Calculated properties

compound, symmetry, theory, result
Sr2InTiS5, No. 36, r2SCAN, mean Bader charge (Sr) 1.56 e; mean Bader charge (In) 1.32 e; mean Bader charge (Ti) 1.70 e; mean Bader charge (S) -1.23 e
Li3BaMnN3, No. 148, r2SCAN, mean Bader charge (Li) 0.87 e; mean Bader charge (Ba) 1.38 e; mean Bader charge (Mn) 1.17 e; mean Bader charge (N) -1.71 e
SrYAgS3, C2/m, r2SCAN, mean Bader charge (Ag) 0.36 e; mean Bader charge (Sr) 1.55 e; mean Bader charge (Y) 2.04 e; mean Bader charge (S) -1.32 e
ordered Sr0.5Ca0.5Pd, No. 38, r2SCAN, mean Bader charge (Sr) 1.29 e; mean Bader charge (Ca) 1.35 e; mean Bader charge (Pd) -1.32 e
CsThMo2O8Cl, No. 14, r2SCAN, mean Bader charge (Cs) 0.90 e; mean Bader charge (Th) 2.92 e; mean Bader charge (Mo) 2.74 e; mean Bader charge (O) -1.07 e; mean Bader charge (Cl) -0.77 e
ScFeCo4, F-43m, r2SCAN, mean Bader charge (Sc) 1.54 e; mean Bader charge (Fe) 0.20 e; mean Bader charge (Co) -0.43 e
rubidium phosphide (Rb3P), No. 194, r²SCAN+rVV10, mean Bader charge (Rb) 0.67 e; mean Bader charge (P) -2.00 e
CaCoPt2Si2, No. 65, r2SCAN, mean Bader charge (Ca) 1.44 e; mean Bader charge (Co) -0.42 e; mean Bader charge (Pt) -1.18 e; mean Bader charge (Si) 0.67 e
FeRuAlSi, No. 216, r2SCAN, mean Bader charge (Fe) -0.62 e; mean Bader charge (Ru) -1.96 e; mean Bader charge (Al) 2.19 e; mean Bader charge (Si) 0.39 e
Ca4PdAg2, No. 166, r2SCAN, mean Bader charge (Ca) 1.29 e; mean Bader charge (Pd) -1.65 e; mean Bader charge (Ag) -1.76 e
C6H18Cl3InO3S3, No. 2, r²SCAN+rVV10, mean Bader charge (In) 1.89 e; mean Bader charge (H) 0.09 e; mean Bader charge (C) -0.20 e; mean Bader charge (O) -1.32 e; mean Bader charge (S) 1.22 e; mean Bader charge (Cl) -0.69 e
K3Cu(CN)4, R3c, r2SCAN, mean Bader charge (K) 0.88 e; mean Bader charge (Cu) 0.68 e; mean Bader charge (C) 0.72 e; mean Bader charge (N) -1.55 e
SrPd3Rh4O12, No. 204, r2SCAN, mean Bader charge (Sr) 1.62 e; mean Bader charge (Pd) 1.13 e; mean Bader charge (Rh) 1.56 e; mean Bader charge (O) -0.94 e
Ra2EuTeO6, Fm-3m, r2SCAN, mean Bader charge (Ra) 1.62 e; mean Bader charge (Eu) 1.67 e; mean Bader charge (Te) 3.24 e; mean Bader charge (O) -1.36 e
C16H11BrCl2O2, No. 2, r²SCAN+rVV10, mean Bader charge (C) 0.12 e; mean Bader charge (H) 0.08 e; mean Bader charge (O) -1.17 e; mean Bader charge (Br) -0.08 e; mean Bader charge (Cl) -0.24 e
Tl3Pu2ZrS6, No. 12, r²SCAN+rVV10, mean Bader charge (Tl) 0.60 e; mean Bader charge (Pu) 1.70 e; mean Bader charge (Zr) 2.10 e; mean Bader charge (S) -1.22 e
SnSbF6, No. 225, r2SCAN, mean Bader charge (Sn) 2.26 e; mean Bader charge (Sb) 2.35 e; mean Bader charge (F) -0.77 e
Ca2AgGa, Fm-3m, r2SCAN, mean Bader charge (Ca) 1.33 e; mean Bader charge (Ag) -1.22 e; mean Bader charge (Ga) -1.43 e
LaPdGa11, C2/m, r2SCAN, mean Bader charge (La) 1.48 e; mean Bader charge (Pd) -0.74 e; mean Bader charge (Ga) -0.07 e
Sr2RhCu6Zn, No. 12, r2SCAN, mean Bader charge (Sr) 1.39 e; mean Bader charge (Rh) -0.88 e; mean Bader charge (Cu) -0.30 e; mean Bader charge (Zn) -0.08 e
ordered GaAs0.25P0.75, No. 215, r2SCAN, mean Bader charge (Ga) 0.88 e; mean Bader charge (As) -0.78 e; mean Bader charge (P) -0.91 e
Sc2Cr4Si5, No. 72, r2SCAN, mean Bader charge (Sc) 1.47 e; mean Bader charge (Cr) 0.43 e; mean Bader charge (Si) -0.93 e
Ti2Cu2Au, No. 127, r2SCAN, mean Bader charge (Ti) 1.48 e; mean Bader charge (Cu) -0.89 e; mean Bader charge (Au) -1.18 e
Pd6InTe2, No. 189, r2SCAN, mean Bader charge (Pd) -0.18 e; mean Bader charge (In) 0.69 e; mean Bader charge (Te) 0.19 e